Simulation summary

(11-20) Al4CuNi2 surface (R3m), 4.1 Å film; DFT (r2SCAN); E_vac − E_F: 4.36 eV
BiAu3Mg2 (P4/mmm), Ge substituting for Bi, 1 in 4; r2SCAN+SOC (remark: doubtful: it includes the strain energy of another functional's geometry); ΔE_sub: 0.42 eV